Calculated properties

PdSe2 (Pa-3), +5.4% shear strain between [110] and [001]; HSE06; calculated band gap 0.0 eV; vs measured: unstrained PdSe2 (Pbca): band gap = 0.4 eV (thermal gap)
Nb4ReMo (Cmmm), at 3 GPa; PBEsol; calculated band gap 0.0 eV
Ba<sub>5</sub>Ga<sub>5</sub>Sn (P-6m2, no. 187), +3.6% biaxial strain parallel to (0001), zero out-of-plane strain; HSEsol+SOC; calculated band gap 0.0 eV
γ-Ge3N4 (Fd-3m), -2.4% biaxial strain in the (110) plane; HSE06; calculated band gap 3.2 eV
PbTe (Pm-3m), at 3 GPa; HSE06; calculated band gap 0.0 eV; vs measured: PbTe (rock salt, Fm-3m) at ambient pressure: band gap = 0.31 eV (300 K)
Ni<sub>3</sub>C (P6<sub>3</sub>22, no. 182), +2.25% biaxial strain parallel to (10-10), zero out-of-plane strain; LDA; calculated band gap 0.0 eV
Xe (Im-3m, no. 229); SCAN+rVV10; calculated band gap 6.8 eV; vs measured: Xe (fcc, Fm-3m): band gap = 9.3 eV
CaCu2Sn2 (C2/m); HSE06; calculated band gap 0.0 eV